Computed values

Task: estimate the harmonic transition-state theory on rev-vdW-DF2 result for decomposition of surface-bound CH into carbon and H adatoms on Ru(10-11) (remark: this method missed its lab check on barriers).
Answer: log10 k_f(200 °C) in s⁻¹ 5.1, log10 k_f(300 °C) in s⁻¹ 6.6, log10 k_f(400 °C) in s⁻¹ 7.6 and log10 of the backward rate constant in site⁻¹ s⁻¹ at 300 °C and unit coverages 4.7

Q: What does harmonic transition-state theory on rev-vdW-DF2 give for CH2OH* dissociation to CHOH* + H* at the (110) surface of tungsten (remark: this method missed its lab check on barriers)?
A: The log10 k_f(200 °C) in s⁻¹ is 8.7, the log10 k_f(300 °C) in s⁻¹ is 9.5, the log10 k_f(400 °C) in s⁻¹ is 10.0 and the log10 of the backward rate constant in site⁻¹ s⁻¹ at 300 °C and unit coverages is 5.4.

Q: What does harmonic transition-state theory on optB88-vdW//rev-vdW-DF2 give for *Ti(CH3)2 → *Ti(CH2)(CH3) + *H on the N/Ti-terminated TiN(100) facet (remark: the same calculation in rev-vdW-DF2 missed its lab check on barriers; the barrier may be too low, as DFT didn't follow the whole path)?
A: The log10 k_f(200 °C) in s⁻¹ is 4.3, the log10 k_f(300 °C) in s⁻¹ is 5.9 and the log10 k_f(400 °C) in s⁻¹ is 7.0.

Q: What does harmonic transition-state theory on optB88-vdW//rev-vdW-DF2 give for the surface step NH2* + O* ⟶ NH* + OH* on CoSi2(111) terminated by Si (remark: the same calculation in rev-vdW-DF2 missed its lab check on barriers; a lower minimum lies just before the saddle)?
A: The log10(k_f/s⁻¹) at 200 °C, per site at unit coverages is 8.7, the log10(k_f/s⁻¹) at 300 °C, per site at unit coverages is 9.7 and the log10(k_f/s⁻¹) at 400 °C, per site at unit coverages is 10.1.

Task: estimate the harmonic transition-state theory on rev-vdW-DF2 result for CF2O* dissociation to CF2* + O* at the (110) surface of molybdenum (remark: this method missed its lab check on barriers).
Answer: log10 k_f(200 °C) in s⁻¹ 11.8, log10 k_f(300 °C) in s⁻¹ 12.0, log10 k_f(400 °C) in s⁻¹ 12.2, log10 of the backward rate constant in site⁻¹ s⁻¹ at 300 °C and unit coverages 2.4 and common logarithm of the reaction probability per molecule striking the surface from the gas at 300 °C 0.0

Task: estimate the harmonic transition-state theory on RPBE//rev-vdW-DF2 result for CH3N(C)CH3* dissociation to CH3N(C)CH2* + H* at the (111) surface of rhodium.
Answer: log10 k_f(200 °C) in s⁻¹ -0.9, log10 k_f(300 °C) in s⁻¹ 1.4, log10 k_f(400 °C) in s⁻¹ 3.0 and log10 of the backward rate constant in site⁻¹ s⁻¹ at 300 °C and unit coverages 8.4

Task: estimate the harmonic transition-state theory on optB88-vdW//rev-vdW-DF2 result for the reaction Mo(CH3NCH2)(N(CH3)2)3* → Mo(N(CH3)2)3* + CH3NCH2* on Si-terminated Mo3Si(110) (remark: the same calculation in rev-vdW-DF2 missed its lab check on barriers).
Answer: log10 k_f(200 °C) in s⁻¹ 10.4, log10 k_f(300 °C) in s⁻¹ 10.9, log10 k_f(400 °C) in s⁻¹ 11.2 and log10 of the backward rate constant in site⁻¹ s⁻¹ at 300 °C and unit coverages 2.8

Task: estimate the harmonic transition-state theory on r2SCAN+rVV10//rev-vdW-DF2 result for the formation of Al(CH3CH(CH2)CH3)* and CH3O* from Al(CH3CH(CH2)CH3)(CH3O)* on the Al3Ta(110) surface terminated by aluminum (remark: the same calculation in rev-vdW-DF2 missed its lab check on barriers).
Answer: log10 k_f(200 °C) in s⁻¹ 2.7, log10 k_f(300 °C) in s⁻¹ 4.3, log10 k_f(400 °C) in s⁻¹ 5.5 and log10 of the backward rate constant in site⁻¹ s⁻¹ at 300 °C and unit coverages 10.3

Q: What does harmonic transition-state theory on RPBE//rev-vdW-DF2 give for MoO(OH)N* → MoON* + OH* on the Mo/N-terminated β-Mo2N(001) surface?
A: The log10 k_f(200 °C) in s⁻¹ is -1.9, the log10 k_f(300 °C) in s⁻¹ is 0.6, the log10 k_f(400 °C) in s⁻¹ is 2.3 and the log10 of the backward rate constant in site⁻¹ s⁻¹ at 300 °C and unit coverages is 9.7.

Q: What does harmonic transition-state theory on r2SCAN+rVV10//rev-vdW-DF2 give for the reaction Cu(dmap)2* → Cu(CH3N(CH3)CH2CH(CH2)O)(dmap)* + H* on Al-terminated θ-CuAl2(001) precovered with 5.5 CH3 per nm² (1.83 nm² cell, dmap: 1-dimethylamino-2-propoxide) (remark: the same calculation in rev-vdW-DF2 missed its lab check on clean surfaces' barriers; the surface itself rearranges; the layer rearranges into a higher form than its reference, and a lower one may exist; may be too fast, as any rise to the separated fragments isn't counted)?
A: The log10 k_f(200 °C) in s⁻¹ is -3.3, the log10 k_f(300 °C) in s⁻¹ is -0.5, the log10 k_f(400 °C) in s⁻¹ is 1.5 and the log₁₀ of the reaction probability per gas-surface collision at 300 °C, without blocking by the layer is 0.0.

Q: What does harmonic transition-state theory on RPBE//rev-vdW-DF2 give for BN(C(CH3)(NCH3))(CH3)_ad → Me-amd_ad + B_ad at the iridium (111) surface (Me-amd: N,N'-dimethylacetamidinate)?
A: The log10 k_f(200 °C) in s⁻¹ is -6.1, the log10 k_f(300 °C) in s⁻¹ is -2.8, the log10 k_f(400 °C) in s⁻¹ is -0.5 and the log10 of the backward rate constant in site⁻¹ s⁻¹ at 300 °C and unit coverages is 6.7.

Q: What does harmonic transition-state theory on r2SCAN+rVV10//rev-vdW-DF2 give for the reaction C2H2* → 2 CH* on Ni(111) (remark: the same calculation in rev-vdW-DF2 missed its lab check on barriers)?
A: The log10 k_f(200 °C) in s⁻¹ is 0.8, the log10 k_f(300 °C) in s⁻¹ is 2.9, the log10 k_f(400 °C) in s⁻¹ is 4.4, the log10 of the backward rate constant in site⁻¹ s⁻¹ at 300 °C and unit coverages is 7.2 and the common logarithm of the reaction probability per molecule striking the surface from the gas at 300 °C is 0.0.

Q: What does harmonic transition-state theory on rev-vdW-DF2 give for the reaction SiH3Br* → SiH3* + Br* on Si-terminated hexagonal MoSi2(10-11) (remark: this method missed its lab check on barriers; the saddle is mainly another motion than the bond's breaking; further bonds break past the saddle)?
A: The log10 k_f(200 °C) in s⁻¹ is 9.8, the log10 k_f(300 °C) in s⁻¹ is 10.1, the log10 k_f(400 °C) in s⁻¹ is 10.4 and the common logarithm of the reaction probability per molecule striking the surface from the gas at 300 °C is -2.0.

Task: estimate the harmonic transition-state theory on r2SCAN+rVV10//rev-vdW-DF2 result for the dissociation step SiBr3CH3(a) → SiBr3(a) + CH3(a) on the Si-terminated C49-TiSi2(021) slab (bulk cell with a < c < b) (remark: the same calculation in rev-vdW-DF2 missed its lab check on barriers).
Answer: log10 k_f(200 °C) in s⁻¹ -5.5, log10 k_f(300 °C) in s⁻¹ -2.2, log10 k_f(400 °C) in s⁻¹ 0.1, log10 of the backward rate constant in site⁻¹ s⁻¹ at 300 °C and unit coverages -10.2 and common logarithm of the reaction probability per molecule striking the surface from the gas at 300 °C -15.5

Q: What does harmonic transition-state theory on optB88-vdW//rev-vdW-DF2 give for CH2NH2* → CH2NH* + H* on the Si-terminated tetragonal WSi2(112) surface (remark: the same calculation in rev-vdW-DF2 missed its lab check on barriers)?
A: The log10 k_f(200 °C) in s⁻¹ is 3.7, the log10 k_f(300 °C) in s⁻¹ is 5.3, the log10 k_f(400 °C) in s⁻¹ is 6.4 and the log10 of the backward rate constant in site⁻¹ s⁻¹ at 300 °C and unit coverages is 1.0.

Q: What does harmonic transition-state theory on rev-vdW-DF2 give for cleavage of chlorine from surface-bound Al(CH3)2ClI, with Al(CH3)2I and Cl both staying adsorbed, on Al3Ti(110) terminated by aluminum (remark: this method missed its lab check on barriers; a lower path, on which other bonds change too, may exist)?
A: The log10 k_f(200 °C) in s⁻¹ is 5.3, the log10 k_f(300 °C) in s⁻¹ is 6.7 and the log10 k_f(400 °C) in s⁻¹ is 7.6.